triplatinum tetroxide (Pm$\bar{3}$n), (111) surface plane, film thickness 4.8 Å / r2SCAN meta-GGA / surface energy 1.87 J/m2
HgZnS2 (Pna21), (100) surface, 10.2 Å film / r2SCAN meta-GGA / surface energy 0.33 J/m2
gallium sesquioxide (Pbcn), (010) surface plane, film thickness 10.0 Å / SevenNet-l3i5 (machine-learned potential) / surface energy 1.35 J/m2
half-Heusler TiIrAs (F-43m), (110) surface, 6.2 Å film / vdW-DF3-opt1 (remark: doubtful: it includes the strain energy of another functional's geometry) / surface energy 2.00 J/m2